DFT results

Hg2ZnSe3 (Cc, no. 9) was studied in r²SCAN+rVV10, where its calculated density equals 7.33 g/cm3, its ΔE vs. competing phases equals 23 meV per atom and its cohesive energy of the solid equals 2.30 eV/atom. Within r2SCAN, B1 lead monotelluride is found to have a calculated density of 7.96 g/cm3, a ΔE vs. competing phases of -297 meV per atom and a cohesive energy of the solid of 3.05 eV/atom. Experimentally, it has a density of 8.164 g/cm³ (rock salt) and a cohesive energy of 465 kJ/mol (heats of formation). Nb3AlC2 (P63/mmc, no. 194) was studied in r2SCAN, where its calculated density equals 6.79 g/cm3, its cohesive energy of the solid equals 6.99 eV/atom and its density of states at the Fermi energy equals 0.238 per eV per atom. Within r2SCAN, Cs5GeAs3 (Pnma) is found to have a calculated density of 4.43 g/cm3, a ΔE vs. competing phases of -51 meV per atom and a cohesive energy of the solid of 2.33 eV/atom. Within r2SCAN, SrSiN2 (P21/c, no. 14) is found to have a calculated density of 4.33 g/cm3, a ΔE vs. competing phases of -90 meV per atom and a cohesive energy of the solid of 5.40 eV/atom. Within r2SCAN, NaTa2N3 (P-3m1, no. 164) is found to have a calculated density of 10.29 g/cm3, a ΔE vs. competing phases of 96 meV per atom, a cohesive energy of the solid of 6.33 eV/atom and a density of states at the Fermi energy of 0.15 per eV per atom. Within r2SCAN, Al2SiTe (I-42d, no. 122) is found to have a calculated density of 3.29 g/cm3, a ΔE vs. competing phases of 37 meV per atom and a cohesive energy of the solid of 3.73 eV/atom. Cu6PbSn (Pmm2, no. 25) was studied in r2SCAN, where its calculated density equals 10.01 g/cm3, its ΔE vs. competing phases equals 115 meV per atom, its cohesive energy of the solid equals 3.57 eV/atom and its density of states at the Fermi energy equals 0.25 per eV per atom.